1. acetic acid adsorbed on bare rutile SnO2(110), coverage 0.78 per nm², reacted: split into C2H3O2 (on Sn) and H (on O), 1 O-H bond opened: rev-vdW-DF2//r2SCAN+rVV10 (remark: depends on the slab's thickness; other products may be lower) reactive adsorption energy from the gas (negative if exothermic) -2.65 eV
2. SiMe3Cl adsorbed on bare bixbyite In2O3(111), coverage 0.56 per nm², reacted: split into SiC3H9 (on O) and Cl (on In), 1 Si-Cl bond opened: ωB97M-V//r2SCAN+rVV10 (remark: not checked against measurements; other products may be lower) reactive adsorption energy from the gas (negative if exothermic) -3.13 eV
3. TiBr4 on Ru(0001) with one hcp-hollow O per four surface Ru atoms in a (2×2) arrangement, coverage 0.99 per nm², reacted: split into TiBr3 (on O and Ru) and Br (on Ru), 1 Br-Ti bond opened: vdW-DF2 (remark: not checked against measurements; other products may be lower) reactive adsorption energy from the gas (negative if exothermic) -1.98 eV
4. Al(NMe2)3 adsorbed on bare anatase TiO2(101), coverage 0.86 per nm², reacted: split into AlC4H12N2 (on O and Ti) and C2H6N (on Ti), 1 Al-N bond opened: HSE06-D3//r2SCAN+rVV10 (remark: not checked against measurements; counts from the monomer, though the vapour can be largely dimers; other products may be lower) reactive adsorption energy from the gas (negative if exothermic) -3.65 eV
5. AlMe2Cl adsorbed on α-quartz SiO2(0001) with 9.7 F per nm², coverage 0.70 per nm², reacted: split into AlCH3FCl (with F from the surface, on F) and CH3 (on Si), 1 Al-C bond opened: rev-vdW-DF2//r2SCAN+rVV10 (remark: not checked against measurements; counts from the monomer, though the vapour can be largely dimers; other products may be lower) reactive adsorption energy from the gas (negative if exothermic) -1.21 eV
6. InMe3 adsorbed on hydroxylated wurtzite ZnO(0001), with 5.6 bridging OH per nm², coverage 0.92 per nm², reacted: split into InC2H6 (on O) and CH3 (on Zn), 1 In-C bond opened: rev-vdW-DF2//r2SCAN+rVV10 (remark: not checked against measurements; the slab has an unscreened polarization field; other products may be lower) reactive adsorption energy from the gas (negative if exothermic) -1.96 eV
7. SiI4 adsorbed on bare Rh(111), coverage 1.01 per nm², reacted: split into SiI (on Rh) and 3 × I (on Rh), 3 I-Si bonds opened: vdW-DF2 (remark: the same calculation in r2SCAN+rVV10 missed its lab check) reactive adsorption energy from the gas (negative if exothermic) -5.09 eV
8. hexafluorobutadiene adsorbed on Si(100)-(2×1), with one H on each dimer atom, coverage 0.85 per nm², reacted: split into C4F5 (on Si) and F (on Si), 1 C-F bond opened: HSE06-D3//r2SCAN+rVV10 (remark: not checked against measurements; other products may be lower) reactive adsorption energy from the gas (negative if exothermic) -2.36 eV
9. H2S precursor or reactant on an unpassivated β-Si3N4(0001) surface, coverage 0.67 per nm², reacted: split into SH (on Si) and H (on N), 1 S-H bond opened: r2SCAN+rVV10 (remark: not checked against measurements; the surface is metastable, as it has a lower form; other products may be lower) reactive adsorption energy from the gas (negative if exothermic) -3.35 eV
10. SF4 on clean α-Al2O3(0001), coverage 0.73 per nm², reacted: split into SF3 (on O) and F (on Al), 1 S-F bond opened: RPBE-D3//r2SCAN+rVV10 (remark: not checked against measurements; other products may be lower) reactive adsorption energy from the gas (negative if exothermic) -1.74 eV
11. Pt(PF3)4 adsorbed on bare Cu(111), coverage 1.14 per nm², reacted: split into PtP4F11 (on Cu) and F (on Cu), 1 P-F bond opened: rev-vdW-DF2 (remark: the same calculation in r2SCAN+rVV10 missed its lab check; other products may be lower) reactive adsorption energy from the gas (negative if exothermic) -0.61 eV
12. HBr on clean RuAl(110), coverage 1.00 per nm², reacted: split into Br (on Al and Ru) and H (on Ru), 1 Br-H bond opened: rev-vdW-DF2 (remark: the same calculation in r2SCAN+rVV10 missed its lab check; other products may be lower) reactive adsorption energy from the gas (negative if exothermic) -2.44 eV
13. HF on the fluorinated (111) surface of bixbyite Y2O3 carrying 3.1 bridging F atoms per nm², coverage 0.52 per nm², reacted: split into F (on Y) and H (on O), 1 F-H bond opened: r2SCAN+rVV10 (remark: not checked against measurements; other products may be lower) reactive adsorption energy from the gas (negative if exothermic) -2.40 eV
14. N2O adsorbed on bare Ir(111), coverage 0.98 per nm², reacted: split into N2 (on Ir) and O (on Ir), 1 N-O bond opened: vdW-DF2 (remark: the same calculation in r2SCAN+rVV10 missed its lab check; other products may be lower) reactive adsorption energy from the gas (negative if exothermic) -2.74 eV
15. tBuCOOH adsorbed on Si0.5Ge0.5(100)-(2×1), with one H on each dimer atom, coverage 0.82 per nm², reacted: C5H11O2 (with H from the surface, on Si): rev-vdW-DF2//r2SCAN+rVV10 (remark: not checked against measurements; one random arrangement of the alloy; other products may be lower) reactive adsorption energy from the gas (negative if exothermic) -1.12 eV
16. MoCl5 on an otherwise clean Co(0001) surface, coverage 1.19 per nm², reacted: split into MoCl4 (on Co) and Cl (on Co), 1 Mo-Cl bond opened: vdW-DF2 (remark: the same calculation in r2SCAN+rVV10 missed its lab check; other products may be lower) reactive adsorption energy from the gas (negative if exothermic) -3.18 eV